{"formula": "amorphous multicomponent oxide with In, Ga and Zn cations in a mole ratio of 1:1:2", "case": "Ga atom (bonded to 4 O; 3.71 Å from the defect) at an O vacancy holding one H (charge -1; as H on metal; the missing O was bonded to 1 In, 1 Ga and 2 Zn; nearest metals Zn at 2.1 Å, In at 2.3 Å, Zn at 2.3 Å, Ga at 2.5 Å and Ga at 3.4 Å)", "xc": "LAK on r2SCAN geometries", "remark": "such values missed their lab check; a learned potential made the glass; metals trap two of the electrons, and in HSE06 such forms are almost never as stable as charge +1; includes a lasting rearrangement of the glass", "quadrupole coupling C_Q of ⁷¹Ga [MHz]": 8.2}
{"formula": "glassy InGaZnO4", "case": "Ga atom (with a share of the trapped electrons; neighbours O at 1.83, 1.89 and 1.91 Å; nearest metal In at 2.66 Å; 1.68 Å from the defect) at an O vacancy (charge 0; the missing O was bonded to 1 In, 1 Ga and 1 Zn; nearest metals In at 1.6 Å, Ga at 1.7 Å, Zn at 2.2 Å, Zn at 3.0 Å and Ga at 3.6 Å)", "xc": "DFT-r2SCAN", "remark": "such values missed their lab check; a learned potential made the glass", "quadrupole coupling C_Q of ⁷¹Ga [MHz]": -11.5, "field-gradient asymmetry η": 0.76}
{"formula": "amorphous multicomponent oxide with In, Ga and Zn cations in a mole ratio of 2:2:1", "case": "Ga atom (bonded to 5 O at 1.86 to 2.06 Å) (the 3rd highest in coupling of 3 such), quenched sample no. 5, free of defects", "xc": "r2SCAN with semicore states", "remark": "such values missed their lab check; a learned potential made the glass; the sign means little, as η is near 1", "quadrupole coupling C_Q of ⁷¹Ga [MHz]": -13.7}
{"formula": "amorphous indium-gallium oxide (1:1 In:Ga)", "case": "Ga atom (neighbours O at 1.82, 1.83 and 1.90 Å; H at 1.62 Å; nearest metal Ga at 3.15 Å; 1.62 Å from the defect) at an O vacancy holding one H (charge +1; as H on metal; the missing O was bonded to 1 In and 2 Ga; nearest metals Ga at 1.7 Å, In at 2.2 Å, Ga at 2.8 Å, In at 3.4 Å and Ga at 3.6 Å)", "xc": "LAK on r2SCAN geometries", "remark": "such values missed their lab check; a learned potential made the glass; includes a lasting rearrangement of the glass", "quadrupole coupling C_Q of ⁷¹Ga [MHz]": 16.9, "field-gradient asymmetry η": 0.66}
{"formula": "amorphous multicomponent oxide with In, Ga and Zn cations in a mole ratio of 1:3:2", "case": "Ga atom (bonded to 4 O at 1.83 to 1.88 Å), quenched sample no. 2, free of defects", "xc": "HSE06 on r2SCAN geometries", "remark": "such values missed their lab check; a learned potential made the glass", "quadrupole coupling C_Q of ⁷¹Ga [MHz]": -13.8}
{"formula": "amorphous gallium-zinc oxide (5:1 Ga:Zn)", "case": "Ga atom (bonded to 4 O; 2.40 Å from the defect) at interstitial H (charge -1; as a hydroxyl; nearest metals Ga at 2.4 Å, Ga at 2.6 Å, Ga at 2.6 Å, Ga at 2.8 Å and Zn at 2.8 Å)", "xc": "LAK on r2SCAN geometries", "remark": "such values missed their lab check; a learned potential made the glass; it may ionize in a larger cell; metals trap two of the electrons, and in HSE06 such forms are almost never as stable as charge +1; includes a lasting rearrangement of the glass", "quadrupole coupling C_Q of ⁷¹Ga [MHz]": 7.9}
{"formula": "amorphous multicomponent oxide with In, Ga and Zn cations in a mole ratio of 2:1:1", "case": "Ga atom (bonded to 4 O; 2.39 Å from the defect) at interstitial H (charge -1; as a hydroxyl; nearest metals Ga at 2.3 Å, Ga at 2.4 Å, Zn at 2.6 Å, Zn at 2.6 Å and Zn at 2.6 Å)", "xc": "LAK on r2SCAN geometries", "remark": "such values missed their lab check; a learned potential made the glass; it may ionize in a larger cell; metals trap two of the electrons, and in HSE06 such forms are almost never as stable as charge +1", "quadrupole coupling C_Q of ⁷¹Ga [MHz]": 27.4}
{"formula": "glassy Ga2O3", "case": "Ga atom (bonded to 5 O at 1.85 to 2.24 Å), quenched sample no. 3, free of defects", "xc": "LAK on r2SCAN geometries", "remark": "such values missed their lab check; a learned potential made the glass; the sign means little, as η is near 1", "quadrupole coupling C_Q of ⁷¹Ga [MHz]": -16.0}